Calculated properties

Pt on Zr's site in monoclinic ZrO2 (space group P21/c) (charge +2, spin 1, about C1 symmetry, nucleus: Pt with 6 O at 1.93 to 1.98 Å, part of the defect, 1.96 Å from the atom with the most spin) was studied in PBEsol on HSE06 geometries (remark: transition-metal guests' couplings missed their lab check; a lower, rearranged state exists; much of the isotropic part may be the PAW potential's error; the orbital term is left out, and may be large), where its isotropic hyperfine interaction a<sub>iso</sub> with platinum-195 equals -492 MHz.

Pt<sub>Si</sub> in zinc-blende Si<sub>0.5</sub>Ge<sub>0.5</sub> (space group F-43m) (an ordered alloy, charge +1, spin 1/2, about C3v symmetry, nucleus: Pt with 4 Ge at 2.42 to 2.43 Å, part of the defect and with the most spin) was studied in r²SCAN on HSE06 geometries (remark: transition-metal guests' couplings missed their lab check; sensitive to the k-mesh; much of the isotropic part may be the PAW potential's error; the orbital term is left out, and may be large; in a test radical the isotropic part was over 25% off the all-electron value), where its isotropic hyperfine interaction a<sub>iso</sub> with platinum-195 equals -249 MHz.

Within DD-PBE0 on HSE06 geometries, Pt on Ga's site in zinc-blende GaP (space group F-43m) (charge +1, spin 1, about Cs symmetry, nucleus: Pt with 4 P at 2.31 to 2.34 Å, part of the defect and with the most spin) (remark: transition-metal guests' couplings missed their lab check; the ground state is unsure; much of the isotropic part may be the PAW potential's error; the orbital term is left out, and may be large) is found to have an isotropic hyperfine interaction a<sub>iso</sub> with platinum-195 of -408 MHz.